First-principles data

Q: What does LDA give for a bilayer of PtSSe (Se-Pt-S from the bottom) on SnS2 sliding from AbC AcB to AbC BaC stacking (sites lettered from the bottom, anions in capitals, strained to a common lattice) (remark: not checked against measurements)?
A: The a is 3.607 Å, the change in the electrostatic potential step (top vacuum minus bottom vacuum) is -278.5 mV, the switchable 2D polarization (half the absolute change in out-of-plane dipole moment per unit area) is 1.233 pC/m, the Eb for sliding out of AbC AcB stacking is 28.57 meV per unit cell, the interlayer sliding barrier per area (AbC AcB start) is 2.535 meV/Å² and the Eb for sliding out of AbC BaC stacking is 10.77 meV per unit cell.